First-principles data

Zr<sub>2</sub>GeSiO<sub>8</sub> [I-4], neutral germanium-on-zirconium antisite (Ge<sub>Zr</sub>) (site 1 of 2), 24-atom supercell, referenced to the pure elements | SevenNet-0 (machine-learned potential) | energy of formation 7.14 eV
germania (GeO<sub>2</sub>) [C2] | DFT (PBE) | lattice constant a 7.947 Å | lattice constant b 12.77 Å | unit-cell parameter c 5.209 Å
6H-zinc sulphide [P6<sub>3</sub>mc], neutral zinc monovacancy (V<sub>Zn</sub>) (site 3 of 3), calculated in a cell of 36 atoms | PBE+D3(BJ) | net spin magnetisation per cell 0.029 Bohr magnetons | largest on-site spin moment 0.005 Bohr magnetons
Ga2AlP3 [Imm2], (100) surface, 11.7 Å film | HSE06@PBE | calculated band-gap energy 1.95 eV
YAlInN<sub>3</sub> (11-20) [P3m1], 9.7 Å thick layer | r2SCAN meta-GGA | E<sub>vac</sub> − E<sub>CBM</sub> 3.02 eV
CsPbBrCl<sub>2</sub> [P4/mmm] | PET-MAD-S 1.6+D3(BJ) (machine-learned potential) | V/N 37.7 A^3/atom
Co<sub>2</sub>ZrSi<sub>2</sub> [I4/mmm], neutral cobalt monovacancy (V<sub>Co</sub>), calculated in a cell of 25 atoms | DFT (PBEsol) | average outward relaxation of the first-neighbor shell around the defect -0.251 Å | maximum host-atom displacement 0.252 Å
willemite-II silicon nitride, neutral silicon monovacancy (V<sub>Si</sub>), calculated in a cell of 28 atoms | DFT (PBE) | average outward relaxation of the first-neighbor shell around the defect 0.128 Å | maximum host-atom displacement 0.158 Å
boron nitride (BN) [F-43m], oxygen-on-nitrogen substitution (O<sub>N</sub>), on 1 of 27 sublattice sites | r2SCAN+D4 (remark: doubtful) | net spin magnetisation per cell 0.156 Bohr magnetons | largest on-site spin moment 0.007 Bohr magnetons
zinc-blende cadmium sulphide (110) [F-43m], 12.5 Å thick layer | PBE0@PBE | calculated band-gap energy 3.15 eV [expt.: bulk CdS (sphalerite, F-43m): band gap 2.4 eV]
TiW (100) [Cmmm], 9.4 Å thick layer | DFT-LDA | E<sub>vac</sub> − E<sub>F</sub> 4.07 eV
1T-platinum diselenide, nanosheet, 2-layer slab | DFT-LDA | ionization energy 5.04 eV
Sb4S3Se3 [Pmc21], As substituting for Se (5-fold site), 1 in 12 | PBE+D3(BJ) (remark: doubtful: the moment doesn't fit the electron count, so bands are partly filled on this k-mesh) | net spin magnetisation per cell 0.685 Bohr magnetons | largest on-site spin moment 0.115 Bohr magnetons
YSc2In3N6 [C2/m] | MACE-MPA-0+D3(BJ) (machine-learned potential) | lowest zone-center optical phonon frequency (negative if imaginary) 127.6 cm^-1
2H-tungsten disulfide [P6<sub>3</sub>/mmc], nanosheet, 4-layer slab | rev-vdW-DF2 | cleavage energy 0.38 J m-2
CoCrSi<sub>2</sub> [P2<sub>1</sub>] | MACE-MPA-0 (machine-learned potential) | V/N 11.6 A^3/atom